Computed values

When the reaction HexSH → C6H13S* + H* (by S-H scission; HexSH = hexanethiol) on amorphous Al2O3 with 7.2 OH per nm² (1.11 nm² cell) is calculated with optB88-vdW//r2SCAN+rVV10 (remark: not checked against measurements; one patch of a glass that a learned potential made; the slab has a lower form), the ΔE, separated reactants → adsorbed products is -0.91 eV.

We ran optB88-vdW//rev-vdW-DF2 on loss of one H atom from adsorbed SiHCl to the surface, forming SiCl* and H*, on Si-terminated MoSi2(112) in the tetragonal phase (remark: not checked against measurements; the surface itself rearranges) and found that its ΔE of reaction with adsorbates at infinite separation is -0.06 eV.

We ran RPBE//rev-vdW-DF2 on the reaction dmap* + H2O* → Hdmap* + OH* on Ni(111) (Hdmap: 1-dimethylamino-2-propanol, dmap: 1-dimethylamino-2-propoxide) (remark: not checked against measurements) and found that its ΔE of reaction with adsorbates at infinite separation is 0.26 eV.

We ran r2SCAN+rVV10//rev-vdW-DF2 on the reaction SiHF* → SiH* + F* on Ni/Si-terminated NiSi(111) (remark: not checked against measurements) and found that its ΔE of reaction with adsorbates at infinite separation is -1.13 eV.

When the elementary step AlH(CH3)2F* + IrF5* → Al(CH3)2F* + IrHF5* on Al/Ir-terminated IrAl(110) is calculated with RPBE//rev-vdW-DF2 (remark: this method puts whole depositions too far uphill; a bond is so stretched that an adsorbate may be little more than its pieces), the ΔE of reaction with adsorbates at infinite separation is 0.87 eV.

When conversion of the ring species cyclo[C(CHC)CHCHCHCHCH]* to cyclo[C(CHC)CHCCHCHCH]* with release of H* onto Ru(0001) is calculated with RPBE//rev-vdW-DF2 (remark: not checked against measurements), the ΔE of reaction with adsorbates at infinite separation is 0.37 eV.

When the reaction SiHCl(g) → SiHCl* (addition to dangling bonds; the Si atom bridges the two sites) at the two atoms of the upper terrace's last dimer (bare Si and bare Si) on clean silicon (001) 2×1 surface with SB steps of the rebonded type (4.73 nm² surface cell) is calculated with RPBE//r2SCAN+rVV10 (remark: not checked against measurements; the steps were kept buckled, though a level form with spins is lower in some methods), the ΔE_rxn from the separated reactants to the product is -2.49 eV.

We ran optB88-vdW//rev-vdW-DF2 on CH3I* dissociation to CH3* + I* on the CoAl(110) surface exposing both Al and Co (remark: not checked against measurements) and found that its ΔE of reaction with adsorbates at infinite separation is -1.59 eV.

When the surface reaction CNH_ads → CN_ads + H_ads on single-crystal Ir(111) is calculated with rev-vdW-DF2 (remark: not checked against measurements), the ΔE of reaction with adsorbates at infinite separation is 0.43 eV.

When the CH2OH* fragmentation step giving CH2* + OH* on a θ-CuAl2(001) slab terminated by Al is calculated with RPBE//rev-vdW-DF2 (remark: not checked against measurements), the ΔE of reaction with adsorbates at infinite separation is -1.91 eV.

When ZnCl2(a) → ZnCl(a) + Cl(a) on the Rh(111) surface with a preadsorbed zinc density of 11.9 atoms/nm² (surface cell area 1.01 nm²) is calculated with optB88-vdW//rev-vdW-DF2 (remark: this method puts whole depositions too far uphill; the surface itself rearranges; an adsorbed state may be short-lived; the layer rearranges into a higher form than its reference, and a lower one may exist), the ΔE of reaction with adsorbates at infinite separation is -0.16 eV.

When the reaction OH* + BuSH → SBu* + H2O (BuSH = butanethiol) on wurtzite CoO(0001) with 5.7 bridging OH per nm² (a model of cobalt's native oxide) (1.40 nm² cell) is calculated with rev-vdW-DF2//r2SCAN+rVV10 (remark: not checked against measurements; this method nearly closes the oxide's gap), the ΔE, separated reactants → adsorbed products is -1.15 eV, the reaction energy from the separated reactants to the separated products is -0.60 eV and the desorption energy of the gaseous by-product is 0.55 eV.